DFT results

| crystal | space group | system | functional | remark | substitutional energy [eV] |
|---|---|---|---|---|---|
| Cs2NiBrCl5 | I4mm | tellurium incorporated on the bromine sublattice, 1 in 4 | GAM | doubtful: it includes the strain energy of another functional's geometry | -3.10 |
| Au2PdSn intermetallic | I-4m2 | cadmium incorporated on the palladium sublattice, 1 in 8 | vdW-DF2 | doubtful: it includes the strain energy of another functional's geometry | 0.19 |